formula	space group	method	result
LaYCu2GeSi	P3m1, #156	r2SCAN	mean Bader charge (La) 1.53 e; mean Bader charge (Y) 1.75 e; mean Bader charge (Cu) -0.50 e; mean Bader charge (Ge) -1.16 e; mean Bader charge (Si) -1.11 e
Y4Ga5Si2	P2/m, #10	r2SCAN	mean Bader charge (Y) 1.59 e; mean Bader charge (Ga) -0.83 e; mean Bader charge (Si) -1.13 e
Ba2LaCrO6	C2/m, #12	r2SCAN+U	mean Bader charge (Ba) 1.58 e; mean Bader charge (La) 2.05 e; mean Bader charge (Cr) 2.24 e; mean Bader charge (O) -1.24 e
K2CoCr4O14·2H2O	P-1, #2	r2SCAN+U	mean Bader charge (K) 0.91 e; mean Bader charge (Co) 1.54 e; mean Bader charge (Cr) 2.19 e; mean Bader charge (O) -0.92 e; mean Bader charge (H) 0.63 e
LiBiNpS4	Imma, #74	r2SCAN+rVV10	mean Bader charge (Li) 0.90 e; mean Bader charge (Bi) 1.38 e; mean Bader charge (Np) 2.05 e; mean Bader charge (S) -1.08 e
Ca5Sn2P6	Pbam, #55	r2SCAN	mean Bader charge (Ca) 1.45 e; mean Bader charge (Sn) 0.84 e; mean Bader charge (P) -1.49 e
MgNbRh2	Fm-3m, #225	r2SCAN	mean Bader charge (Mg) 1.59 e; mean Bader charge (Nb) 1.27 e; mean Bader charge (Rh) -1.43 e
TiWSi	Pnma, #62	r2SCAN	mean Bader charge (Ti) 1.34 e; mean Bader charge (W) -0.25 e; mean Bader charge (Si) -1.08 e